First-principles data

cubic Li(111) deposited on hexagonal Y5Si3(0001); r2SCAN+rVV10; work of separation W_sep: 1.63 J m⁻²; shortest interfacial contact distance: 2.76 Å; contact potential difference Φ(Li) − Φ(Y5Si3): 0.495 eV
cubic Al(110) deposited on tetragonal NbIr(100), fit 4; r2SCAN+rVV10; work of separation W_sep: 5.66 J m⁻²; shortest interfacial contact distance: 2.55 Å; contact potential difference Φ(Al) − Φ(NbIr): -0.319 eV
rhombohedral Bi2Te3(0001) deposited on hexagonal MoS2(0001); r2SCAN+rVV10; work of separation W_sep: 0.279 J m⁻²; shortest interfacial contact distance: 3.49 Å; interfacial dipole energy: -0.142 eV
orthorhombic TlI(001) deposited on orthorhombic InVO4(010), fit 2; r2SCAN+rVV10; work of separation W_sep: 0.630 J m⁻²; shortest interfacial contact distance: 2.50 Å; interfacial dipole energy: -1.92 eV
cubic Pt(111) deposited on trigonal GaPO4(10-10), fit 3; r2SCAN+rVV10 (remark: this method failed a lab check: work of separation); work of separation W_sep: 0.746 J m⁻²
cubic CoSi2(111) deposited on tetragonal Pt2Si(112); r2SCAN+rVV10; work of separation W_sep: 2.88 J m⁻²; shortest interfacial contact distance: 2.30 Å; contact potential difference Φ(CoSi2) − Φ(Pt2Si): -0.156 eV
cubic V3Sn(110) deposited on hexagonal Ru(0001), fit 3; r2SCAN+rVV10; work of separation W_sep: 5.67 J m⁻²; shortest interfacial contact distance: 2.30 Å; contact potential difference Φ(V3Sn) − Φ(Ru): -1.33 eV
tetragonal Sn(100) deposited on tetragonal Sr2TiO4(001); r2SCAN+rVV10 (remark: this method failed a lab check: work of separation); work of separation W_sep: 0.635 J m⁻²
cubic Co2FeSi(100) deposited on tetragonal W2B(001); r2SCAN+rVV10; work of separation W_sep: 6.26 J m⁻²; shortest interfacial contact distance: 2.45 Å; contact potential difference Φ(Co2FeSi) − Φ(W2B): -0.884 eV
monoclinic MoO2(10-1) deposited on orthorhombic Co2Si(001); r2SCAN+rVV10; work of separation W_sep: 2.11 J m⁻²; shortest interfacial contact distance: 1.74 Å; contact potential difference Φ(MoO2) − Φ(Co2Si): 1.35 eV
SnO2-terminated BaSnO3(001) (cubic perovskite type)–Pt(111) interface; r2SCAN+rVV10 (remark: this method failed a lab check: a work of adhesion's change between two substrates); work of separation W_sep: 1.80 J m⁻²; effective work of adhesion min(W_sep, 2γ_metal): 1.80 J m⁻²; wetting angle θ: 98.2 degrees
tetragonal Tb2O2Te(101) deposited on hexagonal MoSe2(0001); r2SCAN+rVV10; work of separation W_sep: 0.530 J m⁻²; shortest interfacial contact distance: 3.06 Å; interfacial dipole energy: -1.46 eV